With r²SCAN+rVV10, we obtain for monoclinic LiH6AsO6 (P2_1, #4) a cell volume per atom of 7.0 A^3/atom.
With DFT-r2SCAN, we obtain for monoclinic Sr2FeTcO6 (C2/m, #12) a cell volume per atom of 12.4 A^3/atom.